Simulation summary

Compound	Case	Theory	Remark	Result
ZnO(10-10)-supported Zn_5 (clean surface, wurtzite phase)	lowest-energy flat-lying configuration	r²SCAN+rVV10	-	minimum Zn–Zn distance within the cluster 2.37 Å; shortest distance to a surface O atom 1.93 Å; Σq_Bader over the cluster atoms 1.28 e; Hirshfeld-partitioned net spin moment on the supported cluster 0.0 Bohr magnetons; cluster–substrate binding energy excluding the relaxation of the detached cluster (positive = bound) 5.51 eV
Zn cluster with 2 atoms on Ag(111)	minimum-energy piled-up or vertical arrangement	r²SCAN+rVV10	-	minimum Zn–Zn distance within the cluster 2.54 Å; shortest distance to a surface Ag atom 2.59 Å; Σq_Bader over the cluster atoms 0.29 e; Hirshfeld-partitioned net spin moment on the supported cluster 0.0 Bohr magnetons; cluster–substrate binding energy excluding the relaxation of the detached cluster (positive = bound) 1.60 eV
2-atom zinc cluster on the bare (001) face of β-Mo2N	lowest-energy flat-lying configuration	PBEsol	-	minimum Zn–Zn distance within the cluster 2.72 Å; shortest distance to a surface N atom 2.09 Å; Σq_Bader over the cluster atoms -0.06 e; Hirshfeld-partitioned net spin moment on the supported cluster 0.0 Bohr magnetons; cluster–substrate binding energy excluding the relaxation of the detached cluster (positive = bound) 2.92 eV
Zn_3 on clean InP(110)	lowest-energy flat-lying configuration	r²SCAN+rVV10	may include a change of the surface itself	minimum Zn–Zn distance within the cluster 2.47 Å; shortest distance to a surface P atom 2.32 Å; Σq_Bader over the cluster atoms 0.82 e; Hirshfeld-partitioned net spin moment on the supported cluster 0.0 Bohr magnetons; cluster–substrate binding energy excluding the relaxation of the detached cluster (positive = bound) 3.52 eV
Zn_6 cluster on a 1T-SnS2 monolayer	lowest-energy flat-lying configuration	r²SCAN+rVV10	the flat form isn't level	minimum Zn–Zn distance within the cluster 2.35 Å; shortest distance to a surface S atom 2.34 Å; Σq_Bader over the cluster atoms 2.22 e; Hirshfeld-partitioned net spin moment on the supported cluster 0.0 Bohr magnetons; cluster–substrate binding energy excluding the relaxation of the detached cluster (positive = bound) 4.60 eV
Zn_6 on clean TiC(100)	minimum-energy piled-up or vertical arrangement	r²SCAN+rVV10	-	minimum Zn–Zn distance within the cluster 2.36 Å; shortest distance to a surface C atom 1.99 Å; Σq_Bader over the cluster atoms 0.87 e; Hirshfeld-partitioned net spin moment on the supported cluster 0.0 Bohr magnetons; cluster–substrate binding energy excluding the relaxation of the detached cluster (positive = bound) 6.60 eV